Task: estimate the r²SCAN+rVV10 result for Fm-3m Cu(100) on P2/c ScNbO4(110), fit 2.
Answer: shortest interatomic distance across the interface 2.06 Å and interface dipole (ID) 0.569 eV

Q: What does r²SCAN+rVV10 give for P4/mmm TiAlN2 (001) [rock salt (100)] grown on F-43m CdS (100)?
A: The shortest interatomic distance across the interface is 2.59 Å and the interface dipole (ID) is -2.22 eV.

Task: estimate the r²SCAN+rVV10 result for Imm2 Cu2SnTe3 (010) grown on Fd-3m ZnGa2O4 (110).
Answer: shortest interatomic distance across the interface 2.00 Å and interface dipole (ID) -0.503 eV

Q: What does r²SCAN+rVV10 give for Im-3m Nb (110) grown on P212121 Ag2GeO3 (011)?
A: The shortest interatomic distance across the interface is 2.03 Å and the interface dipole (ID) is -0.275 eV.

Task: estimate the r²SCAN+rVV10 result for P42/mnm IrO2 (110) grown on P-4m2 CdZnTe2 (001) [zincblende (100)].
Answer: shortest interatomic distance across the interface 1.91 Å and interface dipole (ID) 2.17 eV

Task: estimate the r²SCAN+rVV10 result for Im-3m Ta (111) grown on R-3c Al2O3 (0001).
Answer: shortest interatomic distance across the interface 2.29 Å and interface dipole (ID) 1.02 eV

Task: estimate the r²SCAN+rVV10 result for Fm-3m NdSb(100) on P2/c InNbO4(010).
Answer: shortest interatomic distance across the interface 2.44 Å and interface dipole (ID) -0.0772 eV

Q: What does r²SCAN+rVV10 give for Im-3m Na (111) grown on R-3m CaGa2As2 (10-14), coincidence cell 2?
A: The shortest interatomic distance across the interface is 2.81 Å and the interface dipole (ID) is -0.869 eV.

Q: What does r²SCAN+rVV10 give for Fm-3m Al (100) grown on P-62m NaO (10-10)?
A: The shortest interatomic distance across the interface is 1.72 Å and the interface dipole (ID) is 2.63 eV.

Task: estimate the r²SCAN+rVV10 result for Fm-3m Ag (110) grown on P21 Te2O5 (001), coincidence cell 3.
Answer: shortest interatomic distance across the interface 2.25 Å and interface dipole (ID) -0.942 eV

Q: What does r²SCAN+rVV10 give for P4/nmm ZrSiSe (001) grown on I-43d Bi4Ge3O12 (100), coincidence cell 2?
A: The shortest interatomic distance across the interface is 2.12 Å and the interface dipole (ID) is -0.811 eV.

Task: estimate the r²SCAN+rVV10 result for Fm-3m Au (111) grown on Pbam Bi2Al4O9 (010).
Answer: shortest interatomic distance across the interface 2.62 Å and interface dipole (ID) 1.10 eV

Q: What does r²SCAN+rVV10 give for Pm-3m YMg(100) on I-42d CaGeN2(001)?
A: The shortest interatomic distance across the interface is 2.21 Å and the interface dipole (ID) is 0.301 eV.

Q: What does r²SCAN+rVV10 give for P-3m1 Ni2In3 (0001) grown on F-43m InAs (111)A?
A: The shortest interatomic distance across the interface is 2.23 Å and the interface dipole (ID) is -0.566 eV.

Q: What does r²SCAN+rVV10 give for P21/m TaSe3 (001) grown on I-43d Sc4C3 (110)?
A: The shortest interatomic distance across the interface is 2.63 Å and the interface dipole (ID) is 2.58 eV.

Task: estimate the r²SCAN+rVV10 result for Fm-3m Al (100) grown on R-3m CdCN2 (01-12).
Answer: shortest interatomic distance across the interface 1.89 Å and interface dipole (ID) 0.869 eV

Task: estimate the r²SCAN+rVV10 result for P63/mmc InGaO3 (11-20) grown on Ima2 Sr2In2O5 (100).
Answer: shortest interatomic distance across the interface 1.80 Å

Task: estimate the r²SCAN+rVV10 result for Fm-3m Ag (100) grown on Pnma Sn2S3 (001).
Answer: shortest interatomic distance across the interface 2.43 Å and interface dipole (ID) -0.404 eV

Q: What does r²SCAN+rVV10 give for Fm-3m Ag (111) grown on Pbca HfO2 (011)?
A: The shortest interatomic distance across the interface is 2.29 Å and the interface dipole (ID) is 0.463 eV.

Task: estimate the r²SCAN+rVV10 result for P6/mmm NbAu2 (10-10) grown on Fm-3m ZrO2 (111).
Answer: shortest interatomic distance across the interface 2.05 Å and interface dipole (ID) 0.429 eV

Q: What does r²SCAN+rVV10 give for R-3c LaCuO3 (01-12) grown on C2/c Y2MoO6 (100)?
A: The shortest interatomic distance across the interface is 2.16 Å and the interface dipole (ID) is -1.03 eV.

Task: estimate the r²SCAN+rVV10 result for Fm-3m Rh (111) grown on R-3m Sr3P2O8 (0001).
Answer: shortest interatomic distance across the interface 2.77 Å and interface dipole (ID) 2.65 eV

Task: estimate the r²SCAN+rVV10 result for P-3m1 Co2AlSi2 (11-20) grown on F-43m BP (110).
Answer: shortest interatomic distance across the interface 2.17 Å and interface dipole (ID) -0.331 eV

Task: estimate the r²SCAN+rVV10 result for P63/mmc Mg (10-11) grown on Pca21 HfO2 (110).
Answer: shortest interatomic distance across the interface 1.97 Å and interface dipole (ID) 1.18 eV

Q: What does r²SCAN+rVV10 give for Pm-3n Mo3Si (110) grown on F-43m ZnS (110)?
A: The shortest interatomic distance across the interface is 2.36 Å and the interface dipole (ID) is -0.574 eV.

Q: What does r²SCAN+rVV10 give for P-31c Ti3O(10-10) on Pna21 ZnSiN2(100)?
A: The shortest interatomic distance across the interface is 1.70 Å and the interface dipole (ID) is -0.579 eV.

Task: estimate the r²SCAN+rVV10 result for Pm-3m SrHg(100) on I4/mmm Sr4As2O(001).
Answer: shortest interatomic distance across the interface 2.78 Å and interface dipole (ID) 1.24 eV

Task: estimate the r²SCAN+rVV10 result for R-3m Y2C (10-14) grown on Pm-3m CsCl (100).
Answer: shortest interatomic distance across the interface 2.76 Å

Q: What does r²SCAN+rVV10 give for I4/m Nb4N5 (100) grown on Pmn21 Ag3PS4 (100)?
A: The shortest interatomic distance across the interface is 2.39 Å and the interface dipole (ID) is -2.14 eV.

Task: estimate the r²SCAN+rVV10 result for P4/mmm TiAl (101) grown on Pnma InSbS3 (001).
Answer: shortest interatomic distance across the interface 2.24 Å and interface dipole (ID) -0.0214 eV

Q: What does r²SCAN+rVV10 give for Fm-3m Au (111) grown on F-43m CuI (111)A, coincidence cell 3?
A: The shortest interatomic distance across the interface is 2.61 Å and the interface dipole (ID) is 0.585 eV.

Task: estimate the r²SCAN+rVV10 result for R-3m NaErS2 (10-14) grown on Fd-3m Si (100).
Answer: shortest interatomic distance across the interface 2.28 Å and interface dipole (ID) -1.77 eV